{"formula": "reaction Ir(cod)Cp(g) + 67/2 N2O(g) → Ir(s) + 12 CO2(g) + CO(g) + 67/2 N2(g) + 17/2 H2O(g)", "case": "cod: 1,5-cyclooctadiene", "xc": "ωB97M(2) with measured sublimation enthalpies", "remark": "the same calculation in ωB97M-V missed its lab check", "change in enthalpy on reaction, ΔH, at 298 K [eV]": -101.16}
{"formula": "inward diffusion of N at the Mo(100) surface", "case": "the most weakly bound atom of an adsorbed layer of 5.0 N atoms/nm² (4 per cell), with the others left on the surface, from its most stable site up to 2.15 Å deep to that 2.15 to 4.3 Å deep", "xc": "RPBE + harmonic transition-state theory on rescaled rev-vdW-DF2 geometries and vibrations", "remark": "not checked against measurements", "log₁₀ rate constant (s⁻¹) at 200 °C": -4.7, "log₁₀ rate constant (s⁻¹) at 300 °C": -1.6, "log₁₀ rate constant (s⁻¹) at 400 °C": 0.5}
{"formula": "monoclinic InAl₇N₈", "sg": "Cm, #8", "case": "In-site Pd, an ordered alloy, with chemical potentials relative to the elements of -1.53 eV for Pd and 0 eV for In", "xc": "r2SCAN with HSE06 band edges", "remark": "not checked against measurements", "formation energy in the +2 charge state with the Fermi level at the valence band maximum [eV]": 3.30, "formation energy in the +1 charge state with the Fermi level at the valence band maximum [eV]": 3.85, "formation energy in the 0 charge state with the Fermi level at the valence band maximum [eV]": 5.16, "formation energy in the -1 charge state with the Fermi level at the valence band maximum [eV]": 7.96, "formation energy in the -2 charge state with the Fermi level at the valence band maximum [eV]": 11.58, "E_form (EF at midgap) [eV]": 5.16}
{"formula": "rhombohedral molybdenum disulfide", "case": "S-site I, on the 3a site with 3 Mo neighbours at a mean 2.40 Å", "xc": "r2SCAN+rVV10 with HSE06 band edges", "remark": "such peaks were too low in GaN; this method missed its lab check on levels", "PL peak position for radiative hole capture by the 0 charge state [eV]": 0.97}
{"formula": "amorphous Ga-Zn oxide (Ga:Zn = 1:1)", "case": "O atom (bonded to 1 Ga and 2 Zn; 3.12 Å from the defect) at an O vacancy (charge 0; the missing O was bonded to 3 Ga; nearest metals Ga at 1.5 Å, Ga at 1.9 Å, Ga at 2.1 Å, Zn at 3.2 Å and Zn at 3.6 Å)", "xc": "r²SCAN", "remark": "not checked against measurements; a learned potential made the glass; includes a lasting rearrangement of the glass; with the core hole its sign may differ", "initial-state oxygen 1s core-electron binding energy minus its mean value in the film without defects [eV]": -0.35, "initial-state chemical shift of the O 1s XPS binding energy from the same atom's defect-free value [eV]": -0.16}
{"formula": "CH₃OH* → CH₂OH* + H* step on the (111) facet of Rh precovered with 1.3 hfac per nm²", "case": "1.57 nm² cell, hfac: hexafluoroacetylacetonate", "xc": "RPBE//rev-vdW-DF2", "energy barrier for the surface reaction from the adsorbed initial state [eV]": 0.96, "reverse activation energy relative to the separately adsorbed products [eV]": 0.71}
{"formula": "a free-standing (111) film of 5 cation layers cut from polar orthorhombic (Pca21) HfO2", "case": "polar axis c, with 1 × (O²⁻ added on the positive face and O²⁻ taken off on the negative face) per 45 Å² cell", "xc": "LDA on r2SCAN+rVV10 geometries", "remark": "not checked against measurements; includes the effect of the field from its faces' net charge", "reaction energy per pair of charges placed on the surfaces, relative to the clean slab (negative if favourable) [eV]": -0.141}
{"formula": "gas-phase dissociative ionization e⁻ + MnCp(CO)(SMe2) → Mn(CO)(SMe2)⁺ + Cp + 2 e⁻", "xc": "r2SCAN-D4//ωB97X-D3(BJ)", "remark": "not checked against measurements", "thermochemical threshold at 0 K [eV]": 9.31}
{"formula": "adlayer of acac on Al/Cu-terminated η2-CuAl(001) (axes b < c < a)", "case": "1.48 nm² cell, acac: acetylacetonate", "xc": "optB88-vdW//rev-vdW-DF2", "remark": "not checked against measurements; may be far too high, as forms that rebuild the surface were set aside", "mean energy of formation per adspecies at a surface density of 4.7 nm⁻², relative to CH₄(g), H₂O(g) and H₂(g) [eV]": 3.73}
{"formula": "reaction SiH4* + F* → SiH3* + HF* on Si-terminated IrSi(011) (axes b < a < c) precovered with 5.1 F per nm²", "case": "1.57 nm² cell", "xc": "optB88-vdW//rev-vdW-DF2", "remark": "not checked against measurements; an adsorbed state may be short-lived; it may split as it lands; the surface itself rearranges; the layer rearranges into a higher form than its reference, and a lower one may exist", "reaction energy for separately adsorbed reactants and products [eV]": -0.89}
{"formula": "Q³ α-cristobalite SiO₂(101) surface (4.9 SiOH nm⁻²)", "case": "band of the Si-O stretch of O bonded to Mg and Si (the lower in wavenumber of 2 such; one mode per cell) at the reacting site before the step Mg-O-H* + HfCl4 → Mg-O-HfCl3* + HCl (earlier: MgCp2 binds at O-H and loses Cp as CpH, then H2O replaces the grafted group's Cp with OH, releasing CpH), 1.6 nm² cell", "xc": "rev-vdW-DF2", "remark": "such values missed their lab check in r2SCAN+rVV10; other bonds also changed, which the equation doesn't show", "ν̃_harm [cm-1]": 1018}
{"formula": "chlorine loss from adsorbed SiClCH₂CHCH₂ (SiClCH₂CHCH₂* → SiCH₂CHCH₂* + Cl*) on the Ni/Si-terminated NiSi(010) slab with bulk axes b < a < c", "xc": "RPBE//rev-vdW-DF2", "energy barrier for the surface reaction from the adsorbed initial state [eV]": 0.42}
{"formula": "paraguanajuatite (bismuth selenide)", "case": "Ta interstitial", "xc": "r2SCAN+rVV10 with HSE06 band edges", "remark": "a lower state may be missing; spin-orbit coupling matters here, and is left out; less sure for a partly filled d or f shell; a charge may not be stable; this method missed its lab check", "(+4/+3) thermodynamic transition level above the valence band edge [eV]": 0.66, "(+4/+3) thermodynamic transition level below the conduction band edge [eV]": 0.15}
{"formula": "cubic GaSb (gallium antimonide)", "sg": "F4̄3m, #216", "case": "in shear on (001) along [100], other stresses relaxed", "xc": "r²SCAN", "strain along the plane normal under 21% shear [%]": 3.3, "strain along the plane normal under 24.5% shear [%]": 3.8, "strain along the plane normal under 28% shear [%]": 3.8, "strain along the plane normal under 31.5% shear [%]": 2.3}
{"formula": "Sb_Ge at a Ge dangling bond with two Ge and one O back-bonds near the Ge(001)/Al₂O₃ interface", "case": "0.8 Å into the Ge from interface 1, the upper (001) face of Ge against Al2O3", "xc": "HSE06", "remark": "one site in one model; not checked against measurements", "passivation reaction energy (negative if exothermic) exchanging atoms with rhombohedral Sb and Ge (Fermi level at mid-gap of Ge) [eV]": -0.02}
{"formula": "amorphous In-Ga oxide (In:Ga = 1:1)", "case": "O atom (bonded to 2 In and 2 Ga; 3.62 Å from the defect) at an O vacancy holding one H (charge -1; as H on metal; the missing O was bonded to 3 In and 1 Ga; nearest metals In at 1.6 Å, Ga at 1.7 Å, In at 2.4 Å, In at 2.4 Å and Ga at 3.6 Å)", "xc": "LAK on r2SCAN geometries", "remark": "such values missed their lab check; a learned potential made the glass; metals trap two of the electrons, and in HSE06 such forms are almost never as stable as charge +1", "electric quadrupole coupling constant C_Q of the O-17 nucleus [MHz]": 3.42}
{"formula": "sandwich of non-crystalline HfO₂ between TaN(001) slabs (oxygen content raised by 4.8 atoms per nm²)", "case": "Ta atom (bonded to 1 H at 1.75 Å and 5 N at 2.13 to 2.34 Å; bonded to the added H; 4.5 Å into the electrode from the electrode's other outer plane) at interstitial H (3.2 Å into the electrode from the electrode's outer plane) in a stack", "xc": "PBEsol ΔSCF on r2SCAN geometries", "remark": "atoms' shifts narrowly missed their lab check; one small model of the interface; the stack has a lower, rebuilt form", "ΔBE (Ta 4f, same atom, with defect minus without) [eV]": -0.23, "initial-state Ta 4f binding energy shift relative to the same atom in the defect-free structure [eV]": -0.31, "screening part of the defect-induced Ta 4f core-level shift (same atom, with vs. without the defect) [eV]": 0.08}
{"formula": "a-In-Zn-O (cation ratio In:Zn = 5:1)", "case": "O atom (bonded to 3 In; 3.87 Å from the defect) at an O vacancy (charge +2; the missing O was bonded to 3 In; nearest metals In at 2.1 Å, In at 2.1 Å, In at 2.7 Å, Zn at 3.0 Å and In at 3.8 Å)", "xc": "HSE06 on r2SCAN geometries", "remark": "such values missed their lab check; a learned potential made the glass", "electric quadrupole coupling constant C_Q of the O-17 nucleus [MHz]": 3.66}
{"formula": "rutile titanium dioxide", "case": "Ti-site Ga paired with an O vacancy defect, charge +2, spin 1/2, about C1 symmetry, nucleus: Ga with 5 O at 1.84 to 2.02 Å, part of the defect, 2.02 Å from the atom with the most spin", "xc": "DD-PBE0 on HSE06 geometries", "e²qQ/h for ⁶⁹Ga [MHz]": 26.7, "atomic spin population (Voronoi partitioning) [electrons]": -0.008}
{"formula": "reaction SiH3CH3* → CH3* + SiH3* on Co/Si-terminated CoSi(100) precovered with 1.9 (EtCp) per nm²", "case": "1.56 nm² cell", "xc": "rev-vdW-DF2", "remark": "this method missed its lab check on clean surfaces' barriers; the clean surface was searched harder than the layer; the clean surface's cell may differ in width; the clean surface's value is doubtful", "ETS(covered) − ETS(clean), both relative to the gas phase [eV]": 0.11}
{"formula": "tetragonal Al₂SbAs", "sg": "P4̄m2, #115", "case": "Cr interstitial, an ordered alloy", "xc": "r2SCAN+rVV10 with HSE06 band edges", "remark": "a lower state may be missing; a further charge may be stable", "highest stable charge q [e]": 2, "lower end of the stable charge-state range [e]": 0.00}
{"formula": "V_O with added S near the a-SiO₂/a-InGaZnO₄ interface", "case": "0.7 Å into the amorphous InGaZnO4 from interface 2", "xc": "HISS", "remark": "one site in one model; a lower structure may be missing; not checked against measurements", "energy of the passivation reaction exchanging atoms with orthorhombic S₈ (negative if exothermic), Fermi energy at mid-gap of amorphous InGaZnO₄ [eV]": 0.78, "passivation energy, H₂S in and H₂ out, exothermic < 0, Fermi level at amorphous InGaZnO₄ mid-gap [eV]": 1.27}
{"formula": "wurtzite AlN", "sg": "P63mc", "case": "Ru on Al's site, charge 0, spin 1/2, about C1 symmetry, nucleus: Al with 4 N at 1.86 to 1.89 Å, 3.21 Å from the atom with the most spin", "xc": "PBEsol on HSE06 geometries", "remark": "the isotropic part lacks core polarization", "²⁷Al isotropic hyperfine coupling constant [MHz]": 29.2, "²⁷Al anisotropic hyperfine constant b (A∥ = a + 2b) [MHz]": 1.73}
{"formula": "H-covered Ge(110) with one adatom bound to each topmost Ge", "case": "etch step Br2(g) → Br (on a further Ge and a further Ge) + Br (on a further H), with the surface's Ge-Ge and Ge-H parted, which frees HBr (the first reaction of Br2 near the Ge-Ge back bond of (*Ge)(*GeH)2GeH), 1.36 nm² cell", "xc": "HSE06-D3(BJ)//r2SCAN+rVV10 with a ωB97M-V cluster correction", "remark": "not checked against measurements", "initial-state adsorption energy Ead (negative for binding) [eV]": -0.13, "reaction energy from separated reactants to product [eV]": -0.43}
{"formula": "distorted cubic TaN(100) without adsorbates", "case": "surface Ta atom (bonded to 5 N, and to Cl and Zr of the adsorbate; 0.5 Å below the adsorbate-free surface's top heavy atom; one of 2 alike) beside intact adsorbed ZrCl4, coverage 0.65 per nm²", "xc": "r2SCAN ΔSCF on r2SCAN+rVV10 geometries", "remark": "its lab check passed, but had no case like this; the thin slab distorts; the surface is metastable, as it has a lower form; the slab is probably too thin, so it may be 0.4 eV off; its calibration, in a metal, may not carry over", "Ta 4f7/2 binding energy (referenced to the Fermi level, calibrated to one measured line) [eV]": 23.82}
{"formula": "bare RuAl(110) surface", "case": "ordered monolayer of the alkyne C6H10 (R-C≡CH → RCC* + ½ H2, R = butyl)", "xc": "rev-vdW-DF2", "remark": "this kind of calculation missed its lab check; r2SCAN+rVV10's magnetism here may be an artefact", "coverage Γ of lowest E per molecule (tested at 3.19, 3.99 and 5.32) [molecules/nm²]": 3.99}
{"formula": "HfZrO₄ (HZO)", "sg": "Pc, #7", "case": "Zr-site Al paired with Hf-site Y, polar orthorhombic phase, Hf and Zr in alternate (001) planes, charge -1, spin 1/2, about C1 symmetry, nucleus: Zr with 7 O at 2.03 to 2.31 Å, 4.67 Å from the atom with the most spin", "xc": "r2SCAN on HSE06 geometries", "remark": "this charge is never the stable one; the isotropic part is numerically unsure by about 3 MHz; the isotropic part lacks core polarization; in a test radical the isotropic part was over 25% off the all-electron value", "isotropic hyperfine parameter a for zirconium-91 [MHz]": -2.87}
{"formula": "hexagonal MoP (molybdenum phosphide)", "sg": "P6̄m2, #187", "case": "substrate-free layer, 3.02 nm thick, parallel to the (0001) plane, 19 atomic layers, both faces Mo-terminated, with 5.5 O atoms/nm² adsorbed in an ordered layer on the top face, 300 K, current along [1-100]", "xc": "r²SCAN", "remark": "not checked against measurements", "Sharvin conductance per unit width with EF shifted by -0.2 eV [G₀/nm]": 21.1, "Sharvin conductance per unit width with EF shifted by -0.1 eV [G₀/nm]": 21.8, "Sharvin conductance per unit width with EF shifted by +0.1 eV [G₀/nm]": 20.4, "Sharvin conductance per unit width with EF shifted by +0.2 eV [G₀/nm]": 20.0}
{"formula": "cubic Cu (copper)", "sg": "Fm3̄m, #225", "case": "foreign Sb atom on the (111) crystal face, unreconstructed, with the A step (close-packed, with a square microfacet), on the vicinal (557) surface with terraces 12.4 Å wide, one Sb per 7.6 Å of step, with Sb in place of a top-layer Cu atom at the step's foot", "xc": "PBEsol", "remark": "converged only to about 0.04 eV", "ΔΦ relative to the clean surface [eV]": 0.01}
{"formula": "near-interface dangling-bond defect on a C atom bonded to three Si atoms, in SiO₂ on the polar (0001)/(000-1) surfaces of 4H-SiC", "case": "0.8 Å into the 4H-SiC from interface 2, the C face, (000-1), of 4H-SiC against SiO2, total charge +1, reaction: among the atoms of C-H + H in a bond of the channel, a step that breaks C-H and Si-H and forms C-H and C-Si", "xc": "r²SCAN", "remark": "one path at one site in one model; the products have a lower arrangement; the same calculation in HSE06 missed its lab check", "final-state energy (relative to the neutral dangling bond alone, H₂ gas and a hole at the valence edge of 4H-SiC) [eV]": -1.44}
{"formula": "interstitial H near the h-BN/monolayer WSe₂ interface", "case": "0.5 Å into the monolayer WSe2 from interface 2, bonded to 1 N at charge +1, bonded to 1 B at charge -1", "xc": "HSE06+D3(BJ)", "remark": "one site in one model; includes a wider rearrangement of the stack; not converged with the cell's size; this method missed its lab check", "+1/-1 transition energy above the valence-band top of single-layer WSe₂ [eV]": 1.28, "thermodynamic (+1/-1) charge-state transition level below the CB minimum of single-layer WSe₂ [eV]": 0.47, "transition level above valence band of h-BN (+1/-1) [eV]": 2.78, "transition level below conduction band of h-BN (+1/-1) [eV]": 2.75}
{"formula": "gas-phase dissociation NiMe2(tmeda) → NiMe2 + tmeda", "case": "tmeda: tetramethylethylenediamine", "xc": "B2GP-PLYP-D3(BJ)//ωB97X-D3(BJ)", "remark": "not checked against measurements; a ground state's spin is unsure", "D_0 [eV]": 2.33}